Simulation summary

| Crystal | Case | Functional | Remark | C_Q (e²qQ/h) of ¹⁷O [MHz] | Quadrupolar asymmetry parameter ηQ |
|---|---|---|---|---|---|
| amorphous InGaZnO4 of low density (5.24 g/cm³) | O atom (bonded to 2 In, 1 Ga and 1 Zn; 3.88 Å from the defect) at interstitial H (charge -1; as H on metal; nearest metals Zn at 1.6 Å, Zn at 1.7 Å, Ga at 2.7 Å, Zn at 3.1 Å and In at 3.1 Å) | DFT-r2SCAN | such values missed their lab check; a learned potential made the glass; usually not the lowest form at this charge; the sign means little, as η is near 1 | -2.81 | 0.90 |